{"formula": "monoclinic ZrO2", "sg": "P21/c", "case": "Cl on O's site next to F on O's site, charge +1, spin 1/2, on the O site with 3 Zr at a mean 2.09 Å and the O site with 3 Zr at a mean 2.09 Å, about C1 symmetry, nucleus: Zr with 5 O at 2.11 to 2.21 Å, 1 F at 2.30 Å and 1 Cl at 2.45 Å, with the most spin", "xc": "r²SCAN on HSE06 geometries", "remark": "hardly checked against measurements for such a metal; much of the isotropic part may be the PAW potential's error; the isotropic part is numerically unsure by about 3 MHz; the orbital term is left out, and may be large; the isotropic part lacks core polarization; in a test radical the isotropic part was over 25% off the all-electron value", "⁹¹Zr isotropic hyperfine coupling constant [MHz]": 75.8}